| compound | symmetry | case | method | remark | result |
|---|---|---|---|---|---|
| ferroelectric orthorhombic HfO2 | - | hafnium monovacancy (VHf), M_tot = 1 μ_B at q = -1, M_tot = 0 μ_B at q = -2 | DFT-HSE06 | the carrier changes its orbital on the way; from an extrapolated curve; such barriers missed their lab check, and real ones can be far lower | height of the crossing point above the initial-state minimum in the configuration coordinate diagram, hole capture at q = -2 0.03 eV |
| clean Si(001)-2×1 terminated by a monolayer of Sb | - | neutral In atom on Si's site, 2.36 nm² surface cell | rev-vdW-DF2//r2SCAN+rVV10 | r2SCAN+rVV10 missed its lab check; includes a rearrangement of the surface; its electronic state is in doubt | segregation energy to the 3rd atomic layer from the 9th, under a dimer row (negative = energetically favored) 0.09 eV |
| O vacancy holding one H in amorphous In-Si oxide (In:Si = 5:1) | - | charge: -1, H–In bonds: 1.89 Å, 1.98 Å, 2.37 Å, H to nearest O: 2.49 Å | DFT-r2SCAN | a learned potential made the glass; this method's wavenumbers just missed their lab check | harmonic ν_max of H 1336 cm⁻¹; Bader charge of H -0.46 e |
| gaseous CHFClBr | - | name: bromochlorofluoromethane | CCSD(T)//ωB97X-D3(BJ) | not checked against measurements | AEA to a weakly bound anionic complex of fragments 1.04 eV |
| 3C-SiC | F-43m | Pd on C's site | DFT-HSE06 | - | nearest-neighbour Pd–Si distance, charge state +1 2.25 Å; distance of the Pd atom from the lattice site, charge +1 0.40 Å; nearest-neighbour Pd–Si distance, charge state 0 2.26 Å; distance of the Pd atom from the lattice site, charge 0 0.48 Å |
| amorphous InGaZnO4 (cooled at 3 K/ps) | - | O atom (bonded to 3 In and 1 Ga; 3.81 Å from the defect) at an O vacancy holding one H (charge -1; as H on metal; the missing O was bonded to 3 Ga; nearest metals Ga at 1.9 Å, Ga at 2.4 Å, Ga at 2.5 Å, Ga at 2.7 Å and Zn at 3.4 Å) | LAK on r2SCAN geometries | such values missed their lab check; a learned potential made the glass; it may ionize in a larger cell; metals trap two of the electrons, and in HSE06 such forms are almost never as stable as charge +1; the sign means little, as η is near 1 | electric quadrupole coupling constant C_Q of the O-17 nucleus -2.70 MHz |
| Cl-terminated Si(100)-(2×1) (one Cl per dimer atom) | - | F atom (bonded to Si of the surface; one of 3 alike) of reacted ClF3 (split into Cl (on Si) and 3 × F (on Si)), surface concentration Γ = 0.85 nm⁻² | PBEsol ΔSCF on r2SCAN+rVV10 geometries | not checked against measurements; other products may be lower | F 1s binding energy minus the mean 1s binding energy of the inequivalent F atoms bonded to Cl in gaseous ClF3 -1.53 eV |
| wurtzite InN | #186 | chlorine substitutional on nitrogen (ClN) | DFT-HSE06 | a further charge may be stable; this method missed its lab check | q_max (stable charge states) 2 e; lowest stable charge state 0.00 e |
| beta-Ga2O3 | #12 | complex formed by a hafnium substitutional on gallium and hydrogen at an interstitial site (Hf_Ga–H_i), charge 0, at a 6-fold site of Ga, Cs symmetry, local vibrational mode: the 2nd highest of 3 | DFT-r2SCAN | - | harmonic vibrational frequency 1297 cm⁻¹; harmonic vibrational frequency (80-site supercell, single k-point) 1307 cm⁻¹; ω_harm (defect H → D) 961 cm⁻¹; harmonic LVM frequency with one ¹⁶O located 2.26 Å from the defect H replaced by ¹⁸O 1293 cm⁻¹ |
| HF/hydroxylated Y2O3(111) (bixbyite, 3.1 HF per nm² adsorbed on a surface with 3.1 bridging OH per nm²) | - | removal of one surface atom as YF3(g), 1.94 nm² surface cell | RPBE//r2SCAN+rVV10 | not checked against measurements; a rebuilt layer, which a real surface needn't reach; an upper bound | removal energy at the easiest site found, with any ligands taken from the surface 4.24 eV |
| MnP-type NiSi | #62 | silver substitutional on nickel (AgNi) | RPBE | not checked against measurements | defect relaxation volume 9.7 Å3; formation energy sensitivity to equibiaxial tensile strain in the (001) plane, ∂E_form/∂ε -121 meV/%; formation energy change per unit tensile strain under [100] uniaxial stress -31 meV/% |
| diamond (C) | - | complex formed by a native carbon interstitial and hydrogen at an interstitial site (C_i–H_i), most stable configuration of each charge state | DD-r2SCAN | - | relaxation volume (charge state -1, electron reservoir at the VBM) 13.0 Å3; relaxation volume in charge state -1 with the Fermi level at the conduction band minimum 12.1 Å3; lowest (most negative or least positive) strain derivative of the formation energy among defect orientations, (001) biaxial tension, charge state -1, Fermi level at the valence band maximum -889 meV/%; biaxial strain coefficient of the defect formation energy ((001) plane, tensile positive), highest value over all orientations, charge state -1, Fermi energy at the valence-band edge -256 meV/%; strain derivative of the defect formation energy for uniaxial stress along [110] (tensile strain positive), charge state -1, E_F at the VBM, minimum over defect orientations -462 meV/%; maximum strain derivative of the defect formation energy over orientations, uniaxial tension along [110], charge state -1, Fermi level at the VBM -113 meV/% |
| a-SiO2 with 4.1 F/nm² | - | HfCl4 adsorbed, 1.45 nm² supercell | transition-state theory on optB88-vdW//r2SCAN+rVV10 | not checked against measurements; one patch of a glass that a learned potential made; the slab has a lower form | Arrhenius activation energy for molecular desorption (250 °C) 0.60 eV; log10 of the rate coefficient for molecular desorption in s⁻¹ at 150 °C 9.2; log10 of the rate coefficient for molecular desorption in s⁻¹ at 250 °C 10.6; log10 of the rate coefficient for molecular desorption in s⁻¹ at 350 °C 11.5; log10 of the rate coefficient for molecular desorption in s⁻¹ at 450 °C 12.1 |
| gas-phase dissociative ionization e⁻ + GeMe(vinyl) → GeMe⁺ + C2H3 + 2 e⁻ | - | - | r2SCAN-D4//ωB97X-D3(BJ) | not checked against measurements | minimum energy thermochemically required for the reaction at 0 K 10.11 eV |
| CoAl | #221 | oxygen trapped by the cobalt vacancy, oxygen with 1 Co and 4 Al in its coordination shell | DFT-r2SCAN | run without spin, though r2SCAN would give the crystal moments | Bader charge on O -1.68 e; V_Bader(O) 10.8 Å3 |
| surface reaction TiF4* + H* → TiF3* + HF* on the Al-terminated Al3Ti(110) surface | - | - | RPBE//rev-vdW-DF2 | the saddle is only one stage's, and another may be higher; DFT didn't follow the whole path | ΔE‡ from the separately adsorbed reactants 1.91 eV |
| N occupying the oxygen site in amorphous 5:1:3 In-Ga-Zn oxide | - | charge 0, with N bonded to Ga at 1.96 Å, Zn at 2.03 Å, In at 2.27 Å, In at 2.31 Å | DFT-r2SCAN | a learned potential made the glass | q_Bader of that N -1.29 e |
| the reaction CH3CH2C* → CH3CHC* + H* on Si-terminated IrSi(011) (axes b < a < c) | - | - | harmonic transition-state theory on RPBE//rev-vdW-DF2 | - | log10 of the forward rate constant in s⁻¹ at 200 °C 1.6; log10 of the forward rate constant in s⁻¹ at 300 °C 3.6; log10 of the forward rate constant in s⁻¹ at 400 °C 5.0; log10 of the backward rate constant in site⁻¹ s⁻¹ at 300 °C and unit coverages 3.6 |
| gas-phase ligand exchange Ru(C2H5)Cp(CO)2 + Al(CH3)2Cl → RuCpCl(CO)2 + Al(C2H5)(CH3)2 | - | - | transition-state theory with Eckart tunneling on ωB97M-V//ωB97X-D3(BJ) | not checked against measurements | base-10 logarithm of the limiting high-pressure rate constant k_∞ in cm³ molecule⁻¹ s⁻¹ at 100 °C -31.8; base-10 logarithm of the limiting high-pressure rate constant k_∞ in cm³ molecule⁻¹ s⁻¹ at 200 °C -28.4; base-10 logarithm of the limiting high-pressure rate constant k_∞ in cm³ molecule⁻¹ s⁻¹ at 300 °C -26.2; base-10 logarithm of the limiting high-pressure rate constant k_∞ in cm³ molecule⁻¹ s⁻¹ at 400 °C -24.6 |
| a Si dangling bond (backed by two N and one O) near the interface of Si2N2O on Si(001) | - | 3.5 Å into the amorphous Si2N2O from interface 1, total charge 0, reaction: Si-H + HF → Si-F + H2 | DFT-HSE06 | one path at one site in one model; the products have a lower arrangement; not checked against measurements | energy of the reaction end point, taking the isolated charge-neutral passivated site plus HF(g) as zero -0.25 eV |
| substitutional Si at a site 2.2 Å below the Ta(110) surface | - | - | rev-vdW-DF2 | this method missed its lab check on pure metals | substitution energy of Si for Ta relative to bulk Si and bulk Ta -0.23 eV; solute segregation energy (zero at the corresponding site 4.6 Å deep, negative where this site is more stable) 0.31 eV |
| Cu | #225 | solute element Mn at the (111)-oriented free surface, manganese coverage of one atom per 7.6 Å of step, on unreconstructed vicinal (332) with terraces of width 11.7 Å and close-packed B steps exposing triangular microfacets | RPBE on rescaled PBEsol geometries | not checked against measurements; the binding is too near zero to tell its sign | step binding energy (most stable step site vs. most stable terrace site, positive if the step is favored) 0.01 eV; ΔE_step per unit step length (Mn, terrace → step) -2 meV/Å; log10 of the step-to-terrace site occupancy ratio (most stable site of each, dilute Boltzmann estimate at 25 °C) 0.2; log10 of the step-to-terrace site occupancy ratio (most stable site of each, dilute Boltzmann estimate at 200 °C) 0.2; log10 of the step-to-terrace site occupancy ratio (most stable site of each, dilute Boltzmann estimate at 400 °C) 0.1 |
| β-Si3N4 | - | complex formed by a carbon substitutional on silicon and hydrogen at an interstitial site (C_Si–H_i), charge state -1 | DFT-r2SCAN | - | average net Bader charge of 2 nitrogen atoms at a distance of 5.2 Å from the defect centre -2.32 e; N Bader charge (one atom, 5.5 Å from the defect center) -2.32 e |
| aqueous oxidation of the Si-H bond of Si(OSiH3)3-H (a cluster model of silicon's native oxide) by HO2⁻ | - | 1 M etchant, +3 explicit H2O, multi-step oxidation | ωB97M-V/C-PCM//B3LYP-D4 | this method missed its lab check; the change with temperature is unreliable; probably too high, as this functional overestimates saddles with a long O-O bond | log₁₀(k_TST/s⁻¹) per bond (80 °C, [etchant] = 1 M) 2.0 |